DFT results

| compound | symmetry | case | functional | remark | result |
|---|---|---|---|---|---|
| non-crystalline Ru24W36C40 | - | rapidly cooled from the melt, vibrations excluded | LDA + Kubo-Greenwood on PBEsol geometries | the same calculation in r2SCAN missed its lab check on glasses; some light atoms bonded to each other; not fully relaxed; a learned potential made the glass | residual resistivity 169 μΩ-cm |
| ScAl3 | #221 | randomly distributed Ag_Al substitutional defects, c = 12.0/100 per lattice site, or 16% relative to Al sites only, static ions, directional average | LDA + Kubo-Greenwood on PBEsol geometries | - | residual resistivity ρ_0 63.9 μΩ-cm; residual resistivity per unit defect concentration 5.3 μΩ cm per % of sites |
| Al2Cu | #140 | randomly distributed Sb_Al substitutional defects, c = 2.9/100 per lattice site, or 4% relative to Al sites only, static ions, directional average | PBEsol + Kubo-Greenwood | - | residual resistivity ρ_0 5.5 μΩ-cm; residual resistivity per unit defect concentration 1.9 μΩ cm per % of sites |
| Cu | #225 | randomly distributed F_Cu substitutional defects, concentration of 12.0 per 100 host sites, no thermal vibrations, isotropic average | PBEsol + Kubo-Greenwood | the lattice partly rebuilt itself on relaxing | residual resistivity ρ_0 65.2 μΩ-cm; residual resistivity per unit defect concentration 5.4 μΩ cm per % of sites |
| Al | #225 | randomly distributed Ti_Al substitutional defects, concentration of 5.8 per 100 host sites, no thermal vibrations, isotropic average | r2SCAN + Kubo-Greenwood on PBEsol geometries | - | residual resistivity ρ_0 33.7 μΩ-cm; residual resistivity per unit defect concentration 5.8 μΩ cm per % of sites |
| AlNi | #221 | randomly distributed Sb_Al substitutional defects, c = 11.8/100 per lattice site, or 24% relative to Al sites only, static ions, directional average | LDA + Kubo-Greenwood on PBEsol geometries | a cell changed shape, which a film might not allow | residual resistivity ρ_0 33.4 μΩ-cm; residual resistivity per unit defect concentration 2.8 μΩ cm per % of sites |
| CoSi2 | Fm-3m | randomly placed Sn atoms on Si sites, 12.1 per 100 lattice sites, or 18% of the Si sites, atoms at rest, averaged over directions | r2SCAN + Kubo-Greenwood on PBEsol geometries | over 15% unsure, as the sampled cells differ | residual resistivity ρ_0 26.2 μΩ-cm; residual resistivity per unit defect concentration 2.2 μΩ cm per % of sites |
| NiSi | #62 | randomly distributed Ag_Ni substitutional defects, c = 12.0/100 per lattice site, or 24% relative to Ni sites only, static ions, directional average | PBEsol + Kubo-Greenwood | - | residual resistivity ρ_0 20.6 μΩ-cm; residual resistivity per unit defect concentration 1.7 μΩ cm per % of sites |
| Mo | Im-3m | randomly placed W atoms on Mo sites, 6.0 per 100 lattice sites, atoms at rest, averaged over directions | PBEsol + Kubo-Greenwood | the extrapolation to zero broadening is over 20% unsure; may be somewhat high, as the method gives the perfect crystal a resistivity too; spin-orbit coupling, which is left out, would probably raise it | residual resistivity ρ_0 0.37 μΩ-cm; residual resistivity per unit defect concentration 0.062 μΩ cm per % of sites |
| AlNi3 | #221 | randomly distributed Al vacancies, 2.9 per 100 lattice sites, i.e. 12% of the Al sublattice, ferromagnetic initialization, static lattice, directionally averaged, two-current model | PBEsol + Kubo-Greenwood | the extrapolation to zero broadening is over 20% unsure; may be somewhat high, as the method gives the perfect crystal a resistivity too; spin mixing could raise it; spin-orbit coupling, which is left out, would probably raise it; any ferromagnetism of this host is weak, and may not be real | residual resistivity ρ_0 20.0 μΩ-cm; residual resistivity per unit defect concentration 6.9 μΩ cm per % of sites |